Formula  Case  Functional  Result
intermediate of the AlF2(H2O)-OAl(OH)2(H2O) + HCl reaction (Al2O3 cluster model, Al–O cleavage, in water)  3 further explicit waters, etchant at 1 mol/L, its parts already together, a path on which the metal first binds the new group; at this point: with the bond whole and a new group other than water on the metal  ωB97M-V/SMD//B3LYP-D4  Al-O Wiberg bond order (bond to the leaving group) 0.35; intrinsic atomic orbital charge on the central Al 1.40 e; intrinsic atomic orbital charge on the leaving O -0.89 e; Al-Cl Wiberg bond order (new bond) 0.55
second transition state in the aqueous cleavage of the Al-O bond of Al(OH)2(H2O)-OSi(OH)3 (a cluster model of a silicate of Al) by HF  3 further explicit waters, etchant at 1 mol/L, a path on which the metal first binds the new group; at this point: H transfer  ωB97M-V/SMD//B3LYP-D4  Al-O Wiberg bond order (bond to the leaving group) 0.40; intrinsic atomic orbital charge on the central Al 1.51 e; intrinsic atomic orbital charge on the leaving O -0.97 e
first intermediate in the aqueous cleavage of the Al-O bond of Al(OH)2(H2O)-OAl(OH)2(H2O) (a cluster model of Al2O3) by HO2⁻ (keeping its O-O bond)  3 further explicit waters, etchant at 1 mol/L, a path on which the metal first binds the new group; at this point: with the bond whole and a new group other than water on the metal  ωB97M-V/SMD//B3LYP-D4  Al-O Wiberg bond order (bond to the leaving group) 0.63; intrinsic atomic orbital charge on the central Al 1.52 e; intrinsic atomic orbital charge on the leaving O -1.11 e
second transition state of Al-O bond rupture in the wet etching of Al2O3 by aqueous H2PO4⁻ (cluster model Al(OH)2(H2O)-OAl(OH)2(H2O))  3 further explicit waters, etchant at 1 mol/L, a path on which the metal first binds the new group; at this point: Al-O breaks  ωB97M-V/SMD//B3LYP-D4  Al-O Wiberg bond order (bond to the leaving group) 0.14; intrinsic atomic orbital charge on the central Al 1.50 e; intrinsic atomic orbital charge on the leaving O -0.92 e
intermediate of the Al(OH)F(H2O)-OAl(OH)2(H2O) + HF reaction (Al2O3 cluster model, Al–O cleavage, in water)  3 further explicit waters, etchant at 1 mol/L, a path on which the metal first binds the new group; at this point: with the bond whole and a new group other than water on the metal  ωB97M-V/SMD//B3LYP-D4  Al-O Wiberg bond order (bond to the leaving group) 0.36; intrinsic atomic orbital charge on the central Al 1.52 e; intrinsic atomic orbital charge on the leaving O -0.89 e
the second transition state in the aqueous cleavage of the Al-O bond of [Al(OH)3-OSi(OH)3]⁻ (a cluster model of a silicate of Al) by HF with H3O⁺  3 further explicit waters, etchant at 1 mol/L, its parts already together, a path on which the metal first binds the new group; at this point: H transfer  ωB97M-V/SMD//B3LYP-D4  Al-O Wiberg bond order (bond to the leaving group) 0.40; intrinsic atomic orbital charge on the central Al 1.52 e; intrinsic atomic orbital charge on the leaving O -0.95 e
third transition state in the aqueous cleavage of the Al-O bond of Al(OH)2(H2O)-OSi(OH)3 (a cluster model of a silicate of Al) by NH2OH (by its O)  3 further explicit waters, etchant at 1 mol/L, a path on which the metal first binds the new group; at this point: Al-O breaks  ωB97M-V/SMD//B3LYP-D4  Al-O Wiberg bond order (bond to the leaving group) 0.15; intrinsic atomic orbital charge on the central Al 1.48 e; intrinsic atomic orbital charge on the leaving O -0.88 e
the first transition state in the aqueous cleavage of the Al-O bond of [Al(OH)3-OSi(OH)3]⁻ (a cluster model of a silicate of Al) by H2O2 (keeping its O-O bond)  3 further explicit waters, etchant at 1 mol/L, a path on which the metal first binds the new group; at this point: Al-O forms and 3 H transfers  ωB97M-V/SMD//B3LYP-D4  Al-O Wiberg bond order (bond to the leaving group) 0.47; intrinsic atomic orbital charge on the central Al 1.41 e; intrinsic atomic orbital charge on the leaving O -1.07 e; Al-O Wiberg bond order (forming bond) 0.35